Simulation summary

Formula	Symmetry	Case	Theory	Remark	Result
beryllium mercury sulfide (BeHgS₂)	R3m, rhombohedral	(112̄0)-oriented surface, slab thickness = 5.6 Å	MS-PBEl	-	EA 3.93 eV
Ti-Cu compound Ti₃Cu	P4/mmm, tetragonal	-	DFT (LDA)	-	DOS near E_F (about ±0.4 eV) 1.070 states/eV per atom
strontium magnesium aluminum silicide (SrMgAl₂Si₂)	P3̄m1, trigonal	-	WC	doubtful: it includes the strain energy of another functional's geometry	energy of mixing ΔE_mix (reference states: SrMgSi₄ and SrMgAl₄, both in space group P6/mmm) -94.40 meV per atom
Ca-Ag-Cu compound Ca₂AgCu₂	C2/c, monoclinic	(010)-oriented surface, slab thickness = 11.1 Å	HISS	-	calculated energy gap 0.00 eV
GeSiC2	Ama2	(100) surface, 13.2 Å film	DFT-PBEsol	-	work function Φ 4.71 eV
GeNb₂Si₂TaTi₃	Amm2, orthorhombic	-	DFT (r2SCAN)	-	atomic volume 16.0 A^3/atom
lithium barium tantalum nitride (Li₃Ba₂TaN₄)	C2/c, monoclinic	(001)-oriented surface, slab thickness = 19.2 Å	hybrid DFT (HSE06)	-	calculated energy gap 2.36 eV
zirconium nitride (Zr₃N)	R3̄c, rhombohedral	point defect Bᵢ×, supercell of 32 atoms, under nitrogen-rich conditions	DFT-PBEsol	-	defect formation energy -0.60 eV
GeS₂Se₂Sn	Cm, monoclinic	free-standing 2D crystal, 2-layer	DFT (LDA)	-	calculated E_g^dir 0.332 eV
CdS₄SeZn₄	I4̄, tetragonal	-	DFT-PBEsol	-	atomic volume 20.8 A^3/atom
yttrium nickel antimonide (YNi₄Sb₂)	P4₂/mnm, tetragonal	point defect V_Y×, supercell size: 28 atoms	hybrid DFT (HSE06)	-	DOS near E_F (about ±0.4 eV) 0.538 states/eV per atom
tin selenide (Sn₂Se₃)	R3̄c, rhombohedral	(0001)-oriented surface, slab thickness = 6.5 Å	r2SCAN+D3(BJ)	doubtful: it includes the strain energy of another functional's geometry	surface energy σ 0.17 J/m2